Computed values

Cu2 Ga2 La2 Y1 in R-3m by r²SCAN -> field gradient Vzz (La) 7.26 ×10²¹ V/m², field gradient's asymmetry (La) 0.00, quadrupole coupling size (La) 36.2 MHz, highest NQR line (La) 7.75 MHz, field gradient Vzz (Y) 0.21 ×10²¹ V/m², field gradient's asymmetry (Y) 0.00
Fe5Co6Si in Immm by r²SCAN -> field gradient Vzz (Si) -0.19 ×10²¹ V/m², field gradient's asymmetry (Si) 0.62
F6 Li1 Ru1 Sr1 in P312 by r²SCAN -> field gradient Vzz (F) 10.9 ×10²¹ V/m², field gradient's asymmetry (F) 0.29
Al1 Ba1 Si1 Zn2 in Imm2 by r²SCAN -> field gradient Vzz (Ba) 4.58 ×10²¹ V/m², field gradient's asymmetry (Ba) 0.07, quadrupole coupling size (Ba) 26.1 MHz, highest NQR line (Ba) 13.1 MHz, field gradient Vzz (Al) -2.16 ×10²¹ V/m², field gradient's asymmetry (Al) 0.01